Calculated properties

Task: estimate the DFT-r2SCAN result for orthorhombic perovskite barium titanate ((001) plane strained biaxially by -0.8%).
Answer: computed smallest direct gap 2.888 eV
In experiments on unstrained BaTiO3 (tetragonal, P4mm), the smallest direct gap is 3.13 eV (single crystal, 298 K, from k^2 extrapolation, optical absorption edge).

Q: What does DFT-PBE give for Li2TaNbO6 (R-3)?
A: The computed smallest direct gap is 2.966 eV.